{"compound": "Co2O3 (cobalt(III) oxide)", "space_group": "Fddd, #70", "method": "DFT-HSE06", "computed least direct gap [eV]": 2.79}
{"compound": "Bi4TiS8", "space_group": "F-43m", "method": "DFT-r2SCAN", "density [g/cm³]": 5.18, "energy above competing phases [meV/atom]": 68, "cohesive energy [eV/atom]": 3.49}
{"compound": "NaPd2GaSe4", "space_group": "Pmmn, #59", "system": "elements: metals", "method": "DFT-HSE06", "energy of the cheapest swap of two unlike atoms [eV]": 1.56}
{"compound": "Cu2NiAlS4", "space_group": "P-42m, #111", "method": "DFT-r2SCAN", "remark": "the magnetic order is undecided", "net moment [μB/atom]": 0.00}
{"compound": "Ti2Mo3", "space_group": "R-3m, #166", "method": "DFT-r2SCAN", "energy of formation [eV/atom]": -0.14}
{"compound": "La24Cu7MnO48", "space_group": "C2/m", "method": "r²SCAN+U", "shear modulus [GPa]": 53, "Young's modulus [GPa]": 140}
{"compound": "Ba4Ni2Ir3In", "space_group": "P2/m, #10", "method": "DFT-r2SCAN", "bulk modulus [GPa]": 30}
{"compound": "Ni2IrPd7", "space_group": "P4/mmm", "method": "DFT-r2SCAN", "density [g/cm³]": 12.48, "energy above competing phases [meV/atom]": 31, "cohesive energy [eV/atom]": 4.50, "states at Fermi level [per eV per atom]": 1.26}
{"compound": "Na2BaAl4Si4", "space_group": "I4/mmm, #139", "method": "DFT-r2SCAN", "energy of formation [eV/atom]": -0.24}
{"compound": "PbSi23", "space_group": "P3m1", "method": "DFT-r2SCAN", "density [g/cm³]": 2.84, "energy above competing phases [meV/atom]": 59, "cohesive energy [eV/atom]": 4.53}
{"compound": "YNiTl", "space_group": "Pmma, #51", "system": "(311) face, NSP calculation", "method": "DFT-r2SCAN", "surface energy [J/m2]": 1.07}
{"compound": "Li16Zn8Al16Se39", "space_group": "P1, #1", "method": "r²SCAN+rVV10", "shear modulus [GPa]": 20, "Young's modulus [GPa]": 52}